Simulation summary

* clean (0001) surface of ruthenium, C atom (bonded to 2 H, C and Al) of intact adsorbed AlEt3, at a coverage of 0.99/nm²: r²SCAN on r²SCAN+rVV10 geometries (remark: partly dissociated, with a bond stretched by over 18%) Bader charge on C in the ground state -0.60 e, Bader charge on C in the core-hole state, including the charge of the hole -1.28 e, screening electrons gained by the adsorbate with the core hole (Bader count, which overstates charge transfer) 0.58